Computed values

amorphous InGaZnO4 cooled from the melt at 270 K/ps, In atom (bonded to 5 O; 2.53 Å from the defect) at interstitial H (charge +1; as a hydroxyl; nearest metals Zn at 2.3 Å, In at 2.5 Å, Zn at 2.8 Å, In at 2.9 Å and Zn at 3.1 Å) by HSE06 on r2SCAN geometries (remark: such values missed their lab check, which had only other elements; a learned potential made the glass) => ¹¹⁵In quadrupolar coupling constant C_Q 167 MHz